First-principles data

orthorhombic ZrCoSi₂ in Immm by r2SCAN meta-GGA => electrons per atom (filled shells, Zr 4d) 3.2, band centre from the Fermi level (filled shells, Zr 4d) -2.94 eV, electrons per atom (filled shells, Co 3d) 8.1, band centre from the Fermi level (filled shells, Co 3d) -2.27 eV, electrons per atom (filled shells, Si 3p) 2.9, band centre from the Fermi level (filled shells, Si 3p) -4.07 eV
cubic Sr₁₁Al₄Sn₃ in Fm3̄m by r2SCAN meta-GGA => electrons per atom (filled shells, Al 3p) 2.9, band centre from the Fermi level (filled shells, Al 3p) -1.87 eV, electrons per atom (filled shells, Sn 5s) 1.7, band centre from the Fermi level (filled shells, Sn 5s) -6.78 eV, electrons per atom (filled shells, Sn 5p) 4.4, band centre from the Fermi level (filled shells, Sn 5p) -1.28 eV
Bi2S6O21 in P-1 by r2SCAN+rVV10 => electrons per atom (filled shells, O 2p) 4.8, band centre from the valence band top (filled shells, O 2p) -3.01 eV
ZnIn2TeS3 in P1 by r2SCAN+rVV10 => electrons per atom (filled shells, Zn 3d) 10, band centre from the valence band top (filled shells, Zn 3d) -6.53 eV, electrons per atom (filled shells, In 5s) 1.0, band centre from the valence band top (filled shells, In 5s) -6.32 eV, electrons per atom (filled shells, In 5p) 1.6, electrons per atom (filled shells, Te 5s) 1.8
trigonal W₂MoTe₆ in P3m1 by r2SCAN+rVV10 => electrons per atom (filled shells, Te 5p) 4.1, band centre from the valence band top (filled shells, Te 5p) -3.20 eV
monoclinic Na₉U₃Si₄O₂₀F₂ in P2/m by r2SCAN+U => electrons per atom (filled shells, U 6d) 1.7, band centre from the valence band top (filled shells, U 6d) -5.09 eV, electrons per atom (filled shells, U 5f) 2.5, band centre from the valence band top (filled shells, U 5f) -3.23 eV, electrons per atom (filled shells, Si 3p) 0.9, band centre from the valence band top (filled shells, Si 3p) -5.81 eV
L21 Co₂ZnGe by r2SCAN meta-GGA => electrons per atom (filled shells, Ge 4p) 3.4, band centre from the Fermi level (filled shells, Ge 4p) -4.88 eV
tetragonal LuAu₂ in I4/mmm by r2SCAN meta-GGA => electrons per atom (filled shells, Lu 5d) 2.4, band centre from the Fermi level (filled shells, Lu 5d) -3.23 eV, electrons per atom (filled shells, Lu 4f) 14, band centre from the Fermi level (filled shells, Lu 4f) -5.10 eV, electrons per atom (filled shells, Au 5d) 9.6, band centre from the Fermi level (filled shells, Au 5d) -4.93 eV
tetragonal AcZn₂PN₄ in I4̄2m by r2SCAN meta-GGA => electrons per atom (filled shells, Zn 3d) 9.9, band centre from the valence band top (filled shells, Zn 3d) -6.54 eV, electrons per atom (filled shells, Ac 6d) 1.6, band centre from the valence band top (filled shells, Ac 6d) -3.75 eV, electrons per atom (filled shells, Ac 5f) 0.5, band centre from the valence band top (filled shells, Ac 5f) -3.24 eV
hexagonal Sc₈IrIn₃ in P6₃mc by r2SCAN meta-GGA => electrons per atom (filled shells, Sc 3d) 1.8, band centre from the Fermi level (filled shells, Sc 3d) -1.48 eV, electrons per atom (filled shells, Ir 5d) 8.0, band centre from the Fermi level (filled shells, Ir 5d) -2.97 eV, electrons per atom (filled shells, In 5s) 1.3, band centre from the Fermi level (filled shells, In 5s) -5.94 eV
orthorhombic La₅C₂Br₉ in Pnma by r2SCAN+rVV10 => electrons per atom (filled shells, La 5d) 1.7, electrons per atom (filled shells, La 4f) 0.2, band centre from the valence band top (filled shells, La 4f) -2.18 eV, electrons per atom (filled shells, C 2p) 3.0, band centre from the valence band top (filled shells, C 2p) -2.50 eV, electrons per atom (filled shells, Br 4p) 5.4
orthorhombic Ti₂TaRh₅ in Pbam by r2SCAN meta-GGA => electrons per atom (filled shells, Ti 3d) 2.7, band centre from the Fermi level (filled shells, Ti 3d) -2.86 eV, electrons per atom (filled shells, Ta 5d) 3.7, band centre from the Fermi level (filled shells, Ta 5d) -3.84 eV, electrons per atom (filled shells, Rh 4d) 8.3, band centre from the Fermi level (filled shells, Rh 4d) -3.29 eV
hexagonal LuCuSi in P6₃/mmc by r2SCAN meta-GGA => electrons per atom (filled shells, Si 3p) 3.4, band centre from the Fermi level (filled shells, Si 3p) -2.97 eV
triclinic C₂₀H₁₄N₆PdS₄ in P1̄ by r2SCAN+rVV10 => electrons per atom (filled shells, H 1s) 0.6, band centre from the valence band top (filled shells, H 1s) -7.12 eV, electrons per atom (filled shells, S 3p) 4.2, band centre from the valence band top (filled shells, S 3p) -3.34 eV
cubic RhPtSi in F4̄3m by r2SCAN meta-GGA => electrons per atom (filled shells, Rh 4d) 8.4, band centre from the Fermi level (filled shells, Rh 4d) -2.72 eV, electrons per atom (filled shells, Pt 5d) 9.0, band centre from the Fermi level (filled shells, Pt 5d) -4.00 eV, electrons per atom (filled shells, Si 3p) 2.7, band centre from the Fermi level (filled shells, Si 3p) -4.86 eV
monoclinic FeNi₃Ge in C2/c by r2SCAN meta-GGA => electrons per atom (filled shells, Fe 3d) 6.6, band centre from the Fermi level (filled shells, Fe 3d) -3.62 eV, electrons per atom (filled shells, Ni 3d) 8.9, band centre from the Fermi level (filled shells, Ni 3d) -2.30 eV, electrons per atom (filled shells, Ge 4s) 1.5, band centre from the Fermi level (filled shells, Ge 4s) -10.23 eV